Calculated properties

MgIr2Zn6 (R-3m), (11-20) surface, 10.9 Å film | DFT-PBEsol | surface energy γ: 1.26 J m-2
Hf4ZrCu (P4/mmm), (101) facet, 12.1 Å film | DFT-r2SCAN | surface energy γ: 2.06 J m-2
ordered GaP0.4As0.2Sb0.4 (Imm2), (010) facet, 8.1 Å film | DFT-r2SCAN | surface energy γ: 0.64 J m-2
K2HOBr (P21/m), (100) surface, 12.6 Å film | DFT (LDA) (remark: doubtful: it includes the strain energy of another functional's geometry) | surface energy γ: 0.27 J m-2
Ti3InAl2 (P4/mmm), (110) facet, 8.1 Å film | DFT-PBEsol | surface energy γ: 1.69 J m-2
Y5InSe4 (I4/m), (110) facet, 12.9 Å film | DFT-r2SCAN | surface energy γ: 0.77 J m-2
ordered K0.5Na0.5HgBr3 (R-3), (11-20) facet, 10.7 Å film | HSE12+SOC (remark: doubtful: it includes the strain energy of another functional's geometry) | surface energy γ: 0.01 J m-2
ordered Mg0.5Cd0.5S (Cm), (010) facet, 4.1 Å film | DFT (LDA) (remark: doubtful: it includes the strain energy of another functional's geometry) | surface energy γ: 0.60 J m-2